We ran DFT (r2SCAN) on an O atom (bonded to 3 In and 1 Zn; to 3 In without the defect; 3.58 Å from the defect) at interstitial H (charge -1; as H on metal; nearest metals Zn at 1.7 Å, In at 1.9 Å, In at 2.9 Å, Zn at 3.1 Å and In at 3.5 Å) in amorphous mixed oxide of indium, gallium and zinc in the atomic proportions 5:1:3 (remark: such values missed their lab check; a learned potential made the glass; usually not the lowest form at this charge; includes a lasting rearrangement of the glass) and found that its ¹⁷O quadrupolar coupling constant C_Q is 3.54 MHz and its EFG asymmetry parameter η is 0.84. When the second transition state in the aqueous cleavage of the Si-O bond of Si(OH)2-O in the ring Si(OH)2O(SiH2O)3 (a cluster model of SiO2) by F⁻ (3 further explicit waters, etchant at 1 mol/L, associative path; at this point: Si-O breaks) is calculated with ωB97M-V/SMD//B3LYP-D4, the Wiberg index of the scissile Si–O bond to the leaving group is 0.21, the IAO charge on the central Si atom is 1.94 e and the IAO charge q(O) of the leaving atom is -1.03 e. We ran LAK on r2SCAN geometries on a Zn atom (neighbours O at 1.89, 1.95, 2.00 and 2.01 Å; nearest metal Zn at 2.97 Å; 3.65 Å from the defect) at an O vacancy (charge +2; the missing O was bonded to 1 In, 1 Ga and 1 Zn; nearest metals Zn at 1.7 Å, In at 2.3 Å, Ga at 2.3 Å, Ga at 3.3 Å and Zn at 3.5 Å) in low-density non-crystalline InGaZnO4 (mass density 4.75 g/cm³) (remark: such values missed their lab check; a learned potential made the glass) and found that its C_Q(⁶⁷Zn) is -15.0 MHz and its EFG asymmetry parameter η is 0.65. We ran r2SCAN ΔSCF on r2SCAN+rVV10 geometries on a Zr atom (bonded to O and 11 C) of gaseous methoxo(methyl)bis(methylcyclopentadienyl)zirconium (Zr(MeCp)2Me(OMe)) (isolated molecule) (remark: its lab check passed, but lacked some of these elements; less sure for a transition metal in a compound) and found that its Zr 3d5/2 BE shift from Zr with 4 bonded Cl neighbors in ZrCl4 vapor is -3.55 eV, its initial-state contribution to the zirconium 3d5/2 chemical shift from zirconium with 4 bonded chlorine neighbours in ZrCl4 vapour is -2.95 eV and its electronic relaxation part of the zirconium 3d5/2 XPS shift, referenced to Zr attached to 4 Cl in ZrCl4 vapour is -0.60 eV. When interstitial H in amorphous In-Ga-Zn oxide (In:Ga:Zn = 4:1:1) is calculated with HISS (remark: a learned potential made the glass; not checked against measurements; only 5 of 28 sites gave a value; in r2SCAN it would probably ionise first at most sites; a larger cell would probably lower r2SCAN's barrier at most sites), the σ of the lowest single-hop energy barrier over sites, metal-bound H → hydroxyl, charge -1 is 0.60 eV. We ran r2SCAN+rVV10 on CO adsorbed on bare Pd(111) (coverage 0.95 per nm², intact) and found that its substrate deformation energy E_def,sub is 0.05 eV, its deformation energy of the adsorbate is 0.14 eV, its interaction energy of adsorbate and substrate frozen in their adsorbed geometries is -2.54 eV, its change in nonlocal dispersion energy on adsorption is -0.17 eV, its change in zero-point energy upon adsorption is 0.06 eV and its highest adsorbate harmonic frequency is 1816 cm^-1. We ran PBE0-D3(BJ) on r2SCAN+rVV10 geometries on the reaction Si-O + H2O → Si-OH + H-O of one molecule with one Si-O bond in amorphous-phase ZrSiO4 (one scissile bond (1.64 Å, chosen for a low TS), attacked Si center bound to 4 O, leaving-group O to 1 Si and 2 Zr at 100° and 137° to the scissile bond) (remark: the same calculation in r2SCAN+rVV10 missed its lab check on reaction energies; a learned potential made the glass; other bonds change too; the search is unsure in glasses with a metal; the attacked bond doesn't fully break) and found that its overall reaction energy from the free gas molecule and guest-free glass to the product (negative if downhill) is -0.43 eV. We ran DFT (r2SCAN) on an O atom (bonded to 1 Ga and 2 Zn; 3.09 Å from the defect) at interstitial H (charge -1; as H on metal; nearest metals Zn at 1.6 Å, Zn at 1.6 Å, Zn at 2.6 Å, Zn at 2.8 Å and Zn at 3.5 Å) in a-GaZnO (Ga:Zn = 1:2) (remark: such values missed their lab check; a learned potential made the glass; usually not the lowest form at this charge; includes a lasting rearrangement of the glass) and found that its ¹⁷O quadrupolar coupling constant C_Q is 4.69 MHz and its EFG asymmetry parameter η is 0.48. When the gas-phase dissociative electron attachment e⁻ + HfCl3(OtBu) → HfCl2(OtBu) + Cl⁻ is calculated with B2GP-PLYP-D3(BJ)//ωB97X-D3(BJ) (remark: not checked against measurements), the thermochemical threshold at 0 K is 1.84 eV. We ran r2SCAN + SOC on B2 OsSi (remark: not checked against measurements) and found that its specific Sharvin conductance, (001) plane is 0.349 ×10¹⁵ S/m², its specific Sharvin conductance, (110) plane is 0.333 ×10¹⁵ S/m², its specific Sharvin conductance, (111) plane is 0.333 ×10¹⁵ S/m² and its orientation-averaged ballistic conductance per unit area is 0.337 ×10¹⁵ S/m². When Te on Si's site next to interstitial O in diamond cubic Si (Fd-3m) (charge +2, C1 but nearly Cs symmetry, local vibrational mode: the highest of 2, an asymmetric Si-O-Si stretch) is calculated with DFT (r2SCAN), the harmonic wavenumber is 1149 cm^-1, the harmonic frequency calculated in the 64-atom host supercell with one k-point is 1132 cm^-1 and the harmonic vibrational frequency with ¹⁸O substituted for ¹⁶O at the defect O atom is 1097 cm^-1. We ran DFT (r2SCAN) on an In atom (bonded to 5 O; 3.78 Å from the defect) at interstitial H (charge +1; as a hydroxyl; nearest metals Zn at 2.5 Å, In at 2.6 Å, Ga at 2.6 Å, In at 3.3 Å and Ga at 3.4 Å) in amorphous In-Ga-Zn oxide (In:Ga:Zn = 4:2:3) (remark: such values missed their lab check, which had only other elements; a learned potential made the glass; includes a lasting rearrangement of the glass) and found that its quadrupole coupling constant C_Q of ¹¹⁵In is 211 MHz and its EFG asymmetry parameter η is 0.76. We ran DFT (PBEsol) on a 3-atom Pt cluster on bare cubic TaN(100), distorted (lowest form found, unreacted with the surface) (remark: the same calculation in r2SCAN+rVV10 missed its lab check; rests on an intact structure that is metastable against reacting with the surface; a soft, vacancy-free slab, unlike the real crystal) and found that its energy required to detach a single atom from the cluster onto the bare surface as an isolated adatom is 1.03 eV. We ran ωB97X-D3(BJ) on gaseous GeMe(OMe)⁺ (doublet, cation of: methoxo(methyl)germanium) and found that its center-to-ligand Ge-C separation is 1.977 angstrom, its distance between Ge and O is 1.700 angstrom and its C–Ge–O angle is 109 deg. When the C(O)–F(i) complex in low quartz (SiO2) (charge 0, spin 1/2, about C1 symmetry, nucleus: O with 2 Si at 1.61 to 1.62 Å, 2.74 Å from the atom with the most spin) is calculated with PBEsol on HSE06 geometries, the a_iso(¹⁷O) is -9.20 MHz, the ¹⁷O anisotropic hfi parameter (A∥ − a)/2 is -2.43 MHz, the ¹⁷O quadrupole coupling constant is -4.83 MHz and the net spin within the atom's Voronoi cell is 0.016 electrons. We ran hybrid DFT (HSE06) on the Si(Hf)–O(i) complex in m-HfO2 (most stable geometry for each charge state) (remark: not checked against measurements) and found that its minimum eigenvalue of the elastic dipole tensor P(q = -2), electron chemical potential at the VBM (positive for a defect that expands the host) is -14.2 eV, its elastic dipole tensor, middle principal component, q = -2, EF at VBM, positive if the defect expands the lattice is -5.3 eV and its maximum eigenvalue of the elastic dipole tensor Pij for q = -2 and EF = E_VBM (positive = expansive) is 10.3 eV.